DFT results

| crystal | case | method | remark | result |
|---|---|---|---|---|
| hydrogen loss from adsorbed CNH (CNH* → CN* + H*) on the Si/Ti-terminated C54-TiSi2(131) slab with bulk axes a < b < c | - | rev-vdW-DF2 | not checked against measurements | reaction energy E_rxn, non-interacting separate adsorbates 0.02 eV |
| bare W(110) | reaction Mo(C6H6)2 → C12H11Mo* + H* (by C-H scission) at a full inhibitor layer of butanethiol (bound by BuSH → C4H9* + S* + ½ H2; 2.7 per nm²), less one molecule per cell,, 1.48 nm² cell | rev-vdW-DF2//r2SCAN+rVV10 | not checked against measurements; a spectator ligand has slipped on or left its metal; a structure isn't fully relaxed; other bonds change too; the inhibitors move aside, over an unknown barrier | ΔE_rxn (separated reactants → adsorbed products) -2.57 eV |
| amorphous SiO2 surface with an OH density of 4.1 nm⁻² | reaction O-H* + Ru(tmm)(CO)3 → O-Ru(CO)3(tmm·H)* (Ru(tmm)(CO)3 = tricarbonyl(trimethylenemethane)ruthenium) at a full inhibitor layer of (3-aminopropyl)triethoxysilane (bound by APTES + H* → SiC7H18NO2* + C2H6O; 1.4 per nm²), less one molecule per cell,, supercell area of 1.45 nm² | ωB97M-V//r2SCAN+rVV10 | not checked against measurements; one patch of a glass that a learned potential made; the slab has a lower form | ΔE_rxn (separated reactants → adsorbed products) -0.96 eV |
| the reaction C2H6* → C2H5* + H* on Co/Si-terminated CoSi(100) | - | rev-vdW-DF2 | not checked against measurements | reaction energy E_rxn, non-interacting separate adsorbates 0.18 eV |
| pristine Mo(110) | reaction [C2H5O]* + MoO2Cl2 → Cl* + [C2H5O]MoO2Cl* at a full inhibitor layer of ethanol (bound by EtOH → C2H5O* + ½ H2; 5.9 per nm²), supercell area of 1.54 nm² | r2SCAN+rVV10 | not checked against measurements; other bonds change too; the separated products may be too high | reaction energy including product desorption, relative to the separated reactants -0.58 eV |
| elementary step Si2H6_ad → 2 SiH3_ad on Si-terminated NbSi2(10-12) | - | RPBE//rev-vdW-DF2 | not checked against measurements | reaction energy E_rxn, non-interacting separate adsorbates -0.79 eV |
| splitting of chemisorbed AlBrI3 into adsorbed AlBrI2 and an iodine adatom on Al-terminated Al3Ti(110) | - | RPBE//rev-vdW-DF2 | this method puts whole depositions too far uphill | reaction energy E_rxn, non-interacting separate adsorbates -0.82 eV |
| otherwise clean Si0.5Ge0.5(001)-2×1, strained to the lattice of Si (−2.0%) | reaction BCl2* → BCl* + Cl* (decomposition of an adsorbed fragment; the group's Cl moves to a surface Si atom that is two bonds from its site, and its B atom bonds to a surface Ge atom that is two bonds from its site) at the two atoms of one dimer (Si-BCl2 and Si-Cl), 2.36 nm² cell | r2SCAN+rVV10 | not checked against measurements; a state with two lone dangling bonds may have a lower, spin-polarized form; one random arrangement of the alloy | net energy change on reaction, ΔE 0.02 eV |
| hydrogenated amorphous silicon nitride (a-SiN:H, 20 at.% H, Si44N62H26 supercell) | reaction Si-H + NH3 → Si-NH2 + H2 of one molecule with one Si-H bond, cleavage of one 1.48 Å bond chosen for a low-lying transition state, the Si under attack having one H neighbor at 1.48 Å and three N at 1.78, 1.81 and 1.82 Å, the leaving H bonded to 1 Si | r2SCAN+rVV10 | this method missed its lab check on reaction energies; the glass is a bond-switching model | reaction energy (relative to the gas-phase molecule and pristine glass, by-product in the gas phase, negative if exothermic) -0.91 eV |
| decomposition of an adsorbed EtCp ligand to adsorbed cyclo[C(CHCH3)CHCHCHCH] and adsorbed H on Co(0001) | - | r2SCAN+rVV10//rev-vdW-DF2 | not checked against measurements | reaction energy E_rxn, non-interacting separate adsorbates -0.10 eV |
| reaction of adsorbed H2 with adsorbed Cl to form adsorbed HCl and adsorbed H on rhodium (111) | - | RPBE//rev-vdW-DF2 | not checked against measurements | reaction energy E_rxn, non-interacting separate adsorbates 0.76 eV |
| amorphous HfO2 surface with an OH density of 6.7 nm⁻² | reaction Ru(chd)(CO)3 → Ru(chd)(CO)2* + CO (Ru(chd)(CO)3 = tricarbonyl(1,3-cyclohexadiene)ruthenium), supercell area of 1.19 nm² | optB88-vdW//r2SCAN+rVV10 | not checked against measurements; one patch of a glass that a learned potential made | ΔE_rxn (separated reactants → adsorbed products) 0.01 eV; reaction energy including product desorption, relative to the separated reactants 0.21 eV; ΔE_des (gaseous product) 0.19 eV |
| CHCHC(O)CHCCHC* + O* → CCHC(O)CHCCHC* + OH* step on the (0001) surface of Ru | - | RPBE//rev-vdW-DF2 | not checked against measurements | reaction energy E_rxn, non-interacting separate adsorbates 0.33 eV |
| reaction Mo(Cp)* → Mo* + (Cp)* on Mo/N-terminated β-Mo2N(001) | - | rev-vdW-DF2 | this method puts whole depositions too far uphill | reaction energy E_rxn, non-interacting separate adsorbates 0.76 eV |
| Si(110) with a single hydrogen atom chemisorbed on each first-layer silicon atom | etch step (*Si)(*SiH)SiH2 + H(g) → (*SiH)SiH3 + *Si• (H• breaking the Si-Si back bond; once the site has reacted with 1 H2), in-plane cell area of 1.25 nm² | rev-vdW-DF2//r2SCAN+rVV10 | not checked against measurements | relative energy of the product (separated reactants = 0) -1.56 eV |
| reaction TiI4* + SiH3* → TiI3* + SiH3I* on Si-terminated TiSi(210) (axes b < c < a) | - | rev-vdW-DF2 | this method puts whole depositions too far uphill | reaction energy E_rxn, non-interacting separate adsorbates -0.06 eV |
| decomposition of chemisorbed or physisorbed IrCl(CO)2 to surface-bound Ir(CO)2 and Cl on Al/Ir-terminated IrAl(110) | - | RPBE//rev-vdW-DF2 | this method puts whole depositions too far uphill | reaction energy E_rxn, non-interacting separate adsorbates -0.42 eV |
| TaF5* + AlCl3* → AlCl3F* + TaF4* on Al3Ta(110) (Al termination) | - | optB88-vdW//rev-vdW-DF2 | this method puts whole depositions too far uphill | reaction energy E_rxn, non-interacting separate adsorbates -0.24 eV |
| elementary step SiHCl3* → SiHCl2* + Cl* on the Si-terminated (011) surface of PtSi (axes b < a < c) | - | optB88-vdW//rev-vdW-DF2 | not checked against measurements | reaction energy E_rxn, non-interacting separate adsorbates -1.32 eV |
| splitting of chemisorbed SiCl2I into adsorbed SiCl2 and an iodine adatom on Si-terminated Mo3Si(110) | - | r2SCAN+rVV10//rev-vdW-DF2 | not checked against measurements | reaction energy E_rxn, non-interacting separate adsorbates -0.05 eV |
| the reaction iPr-dad* → CH3CH(CH3)NCHCH* + CH3CH(CH3)N* on Si-terminated NiSi2(111) | iPr-dad: 1,4-diisopropyl-1,4-diazabutadiene | r2SCAN+rVV10//rev-vdW-DF2 | not checked against measurements | reaction energy E_rxn, non-interacting separate adsorbates 0.54 eV |
| Cu2O(100) slab with 5.6 bridge-bonded OH per nm² (native Cu oxide model) | reaction Mo(cht)(CO)3 → C10H7MoO3* + H* (by C-H scission; Mo(cht)(CO)3 = tricarbonyl(cycloheptatriene)molybdenum), supercell area of 1.43 nm² | optB88-vdW//r2SCAN+rVV10 | not checked against measurements | ΔE_rxn (separated reactants → adsorbed products) 0.35 eV |
| hydrogenated amorphous silicon carbon nitride (SiCN:H) with 39 at.% H (model composition Si36N22C28H54) | reaction Si-CH3 + HBr → Si-Br + CH4 of one molecule with one Si-CH3 bond, a single 1.87 Å bond, picked for its low TS energy, between the attacked Si (bound to 1 N, 3 C) and the leaving C (bound to 3 H, 1 Si, angles to the bond 111°, 111°, 112°) | rev-vdW-DF2 on r2SCAN+rVV10 geometries | the same calculation in r2SCAN+rVV10 missed its lab check on reaction energies; the glass is a bond-switching model | reaction energy (relative to the gas-phase molecule and pristine glass, by-product in the gas phase, negative if exothermic) -1.29 eV |
| Ti(CH3C(CH2)CH3)(CH3)Cl2* → Ti(CH3)Cl2* + CH3C(CH2)CH3* on the Al-terminated γ-TiAl(110) surface | - | RPBE//rev-vdW-DF2 | this method puts whole depositions too far uphill; may include the slab's own magnetism | reaction energy E_rxn, non-interacting separate adsorbates -0.53 eV |